Simulation summary

[PBEsol+D3] pyrite-type MgSe2, substitutional I impurity at the Se site (I_Se), 1 out of 16: theoretical E_LUMO − E_HOMO = 0.275 eV
[DFT-r2SCAN] In4Ga4As5Sb3 in Amm2, No. 38: theoretical E_LUMO − E_HOMO = 0.000 eV
[HSE12] InNbO3 in R-3, No. 148, ultrathin sheet, 1L: EA = 2.8 eV
[DFT-HSE06] Pd13Tl9 in P-3m1, neutral Pd vacancy (site 1 of 4), 44-atom cell, Tl-rich (remark: doubtful: it includes the strain energy of another functional's geometry): E_f = 0.6 eV